Computed values

We ran HISS on a (11-20) film of RuAgCu2 (about 8 Å thick, with Rh for the outermost Ag) and found that its DOS near EF (about ±0.2 eV) is 0.421 states/eV per atom.

We ran DFT (LDA) on the (11-20) surface of VMo2CrN4 [P3m1] (6.9 Å film) and found that its DOS near EF (about ±0.2 eV) is 0.666 states/eV per atom.

When the tetragonal HoNi2Ge2 (100) surface [I4/mmm] (4.0 Å slab) is calculated with DFT-PBEsol (remark: not the ground state), the DOS near EF (about ±0.2 eV) is 2.279 states/eV per atom, the spin polarisation of the electronic states near the Fermi level is -66.69 % and the largest on-site spin moment is 3.466 μ_B.

We ran HISS+SOC on a (100) film of BaNi2Si (about 10 Å thick, with Sr for the outermost Ba) and found that its DOS near EF (about ±0.2 eV) is 0.309 states/eV per atom.

We ran HSEsol on the (100) surface of AuSn5P4 [I4/mmm] (7.8 Å film) (remark: doubtful) and found that its DOS near EF (about ±0.2 eV) is 0.309 states/eV per atom.

We ran DFT-PBEsol on the tetragonal Ir2PdSi2 (100) surface [P4/mbm] (10.5 Å slab) and found that its DOS near EF (about ±0.2 eV) is 0.479 states/eV per atom.

When orthorhombic ScTa2Ru [Immm] is calculated with DFT-PBEsol, the DOS near EF (about ±0.2 eV) is 0.743 states/eV per atom and the Fermi velocity averaged over the Fermi surface is 4.012 10⁵ m/s.

We ran DFT (LDA) on the tetragonal RhCu8 (110) surface [I4/mmm] (5.4 Å slab) and found that its DOS near EF (about ±0.2 eV) is 0.427 states/eV per atom.

We ran hybrid DFT (HSE06) on the cubic RhNi3 (111) surface [Pm-3m] (6.2 Å slab) and found that its DOS near EF (about ±0.2 eV) is 0.243 states/eV per atom, its spin polarisation of the electronic states near the Fermi level is -15.11 % and its largest on-site spin moment is 1.142 μ_B.

We ran DFT-PBEsol on the tetragonal YScSb (100) surface [P4/nmm] (10.7 Å slab) and found that its DOS near EF (about ±0.2 eV) is 1.172 states/eV per atom.

When a slab model of the (001) surface of Hf2O (≈8 Å thick, Hf → Ti substitution at the outermost Hf sites) is calculated with DFT-PBEsol, the DOS near EF (about ±0.2 eV) is 0.932 states/eV per atom.

We ran vdW-DF on the tetragonal Y4Sc3 (101) surface [I4/mmm] (6.8 Å slab) and found that its DOS near EF (about ±0.2 eV) is 2.014 states/eV per atom.

When the tetragonal CaY2O2 (101) surface [I4/mmm] (11.3 Å slab) is calculated with hybrid DFT (HSE06) (remark: doubtful), the DOS near EF (about ±0.2 eV) is 0.542 states/eV per atom.

We ran r2SCAN+SOC on the rhombohedral Ti2GaC (11-20) surface [R-3m] (6.1 Å slab) and found that its DOS near EF (about ±0.2 eV) is 0.740 states/eV per atom.

We ran hybrid DFT (HSE06) on the rhombohedral Cu3Al4 (11-20) surface [R3m] (4.1 Å slab) (remark: doubtful: the cells may differ in a second way, such as a distortion that only some of them made, so their differences needn't come from the stated change) and found that its DOS near EF (about ±0.2 eV) is 0.319 states/eV per atom.

We ran DFT-PBEsol on the (010) surface of TaPt2Se3Te3 [Cm] (5.8 Å film) and found that its DOS near EF (about ±0.2 eV) is 0.492 states/eV per atom.